First-principles data

With DFT-r2SCAN, we obtain for Ag substituting for Cu (next to 6 Co, 2 Cu and 4 Pt) in Co3Pt2Cu3 (Pmmm) (1 in 12) a density of states within about 0.4 eV of the Fermi level of 0.500 states/eV per atom, a spin polarisation near the Fermi level of -52.50 %, a net spin moment of the cell of 26.98 μB and a largest spin moment on one atom of 2.133 μB. Calculations on a neutral vacancy on the Rh sublattice in rhombohedral CuRh3Y2 (#166) (24-atom simulation cell) with vdW-DF2 yield a density of states within about 0.4 eV of the Fermi level of 0.731 states/eV per atom. With r2SCAN+SOC, we obtain for SrAgIn2Sn (I4mm) a density of states within about 0.4 eV of the Fermi level of 0.231 states/eV per atom. Calculations on a 2D form of MoTi2S6 with DFT-PBEsol (remark: doubtful: the average over energy may be far from the value at the Fermi level itself, and can even change the other way) yield a density of states within about 0.4 eV of the Fermi level of 0.604 states/eV per atom.